Simulation summary

| Crystal | Symmetry | System | Theory | Remark | Maximum change in position of a host atom [Å] |
|---|---|---|---|---|---|
| ScV4N5 | P4/mmm | neutral N vacancy (3-fold site), 30-atom cell | PBE | - | 0.257 |
| o-hafnium dioxide | Pca2_1 | neutral interstitial lithium atom, periodic cell with 24 atoms | r2SCAN | - | 0.212 |
| 1T-platinum ditelluride | - | neutral platinum interstitial, periodic cell with 27 atoms | PBE+D3(BJ) | - | 0.209 |
| MgZn2Te3 | Pmm2 | neutral zinc interstitial, periodic cell with 24 atoms | PBE | - | 0.178 |
| rock-salt gallium(III) nitride | Fm-3m | neutral nitrogen interstitial, periodic cell with 32 atoms | PBE | - | 0.638 |
| Mo3ReS6Se2 | Cm | neutral molybdenum interstitial, periodic cell with 24 atoms | r2SCAN+D3(BJ) | doubtful: the cells may differ in a second way, such as a distortion that only some of them made, so their differences needn't come from the stated change | 2.976 |
| wurtzite zinc(II) oxide | P6_3mc | neutral oxygen interstitial, periodic cell with 36 atoms | PBE | - | 0.765 |
| ordered Cd0.5Hg0.5S | Cm | neutral mercury interstitial, 32-atom supercell at -2.4% (10-10) epitaxial strain | PBEsol | - | 0.267 |